Formula  System  Method  Remark  ⁶⁷Zn quadrupolar coupling constant C_Q [MHz]
a-Ga-Zn-O (cation ratio Ga:Zn = 1:1)  Zn atom (bonded to 5 O; 3.00 Å from the defect) at interstitial H (charge -1; as H on metal; nearest metals Ga at 1.6 Å, Ga at 2.5 Å, Zn at 2.7 Å, Ga at 2.8 Å and Zn at 3.0 Å)  LAK on r2SCAN geometries  such values missed their lab check; a learned potential made the glass; usually not the lowest form at this charge; includes a lasting rearrangement of the glass  -19.0